{"formula": "ring-closed CH(SiH2)CHCHCHCH adsorbed on the silicon-terminated (10-12) face of TaSi2", "xc": "rev-vdW-DF2", "shortest Si-Ta distance (adsorbate Si, surface Ta) [Å]": 2.67, "nearest-neighbor distance from adsorbate Si to surface Si [Å]": 2.72, "shortest H-Ta distance (adsorbate H, surface Ta) [Å]": 1.93, "shortest C-Si distance (adsorbate C, surface Si) [Å]": 1.93, "shortest C-Ta distance (adsorbate C, surface Ta) [Å]": 2.78, "maximum Si-H bond length within the adsorbate [Å]": 1.64}